(21-31) twin boundary in WC-type TaN by PBEsol (remark: not checked against measurements) -> σ<sub>GB</sub> (grain boundary energy) 2.937 J/m^2
the asymmetric 35.4° grain boundary (1 -4 1)/(-11 -4 5) (Σ27) in L12 Al3Li by r²SCAN (remark: not checked against measurements) -> grain boundary formation energy 0.65 J/m^2
Σ7 (321)[-111] symmetric tilt grain boundary in rock-salt TiN by r²SCAN (remark: not checked against measurements) -> grain boundary formation energy 2.45 J/m^2, interfacial excess volume per unit area 0.44 Å
Σ37 (610)[001] symmetric tilt grain boundary in fcc Cu by RPBE (remark: the same calculation in r2SCAN missed its lab check) -> σ<sub>GB</sub> (grain boundary energy) 0.728 J/m^2